Simulation summary

formula & symmetry & theory & enthalpy of formation [eV per atom] \\
\hline
NbTi$_2$C$_2$N & I4mm, No. 107 & DFT-r2SCAN & -1.23 \\